| Compound | Symmetry | Method | Average volume per atom [A^3/atom] |
|---|---|---|---|
| AlRuZr | Pnma, No. 62 | r2SCAN | 17 |
| NiS$_6$Zr$_3$ | P-31c, No. 163 | r2SCAN | 20 |
| Ga$_2$MnZr | P4/mmm, No. 123 | r2SCAN | 17 |
| YAgIn | P63/mmc | r2SCAN | 23 |
| TaNb3Se6 | P6322 | r2SCAN | 21 |
| BaNNb$_3$O$_7$ | Cm, No. 8 | r2SCAN | 15 |
| BaBi$_2$HgK$_2$ | Pmc2$_1$, No. 26 | r2SCAN+rVV10 | 37 |
| AgCl$_9$Cs$_3$Mn$_2$ | P-3m1, No. 164 | r2SCAN+U+rVV10 | 26 |